Simulation summary

At the PET-MAD-S 1.6 (machine-learned potential) level, monoclinic In2SbAlP3As (Pm) (remark: doubtful: the cell and its end members may not have kept one structure) shows a mixing energy relative to In3AlP3As and Sb3AlP3As in the Amm2 structure of 83.25 meV atom⁻¹.